{"formula": "LaMn2SbAs", "sg": "Cmcm", "xc": "hybrid DFT (HSE06)", "net spin moment [μ_B/atom]": 1.76}
{"formula": "BaCa3Se4", "sg": "Cmmm", "case": "on the lattice of BaCa3S4", "xc": "DFT-PBEsol", "remark": "without LO-TO splitting", "highest optical phonon frequency at Γ [cm-1]": 264}
{"formula": "LiSc₂NbO₆", "sg": "No. 146", "xc": "DFT-PBEsol", "ρ_calc [g/cm3]": 4.168, "average nearest-neighbor distance [Å]": 1.989, "unit cell dimension a [Å]": 5.261, "cell parameter along the c axis [Å]": 14.25, "mean distance between the scandium site and the 3 closest atoms [Å]": 2.066}
{"formula": "Co₂NiGe₃", "sg": "No. 12", "xc": "BEEF-vdW", "density of states within about 0.2 eV of the Fermi energy [states/eV per atom]": 0.648}